Crystal  Space group  Theory  Remark  ΔHf [eV per atom]
Ti3W3Al2C4  P-3m1  LDA  doubtful: it includes the strain energy of another functional's geometry  -0.53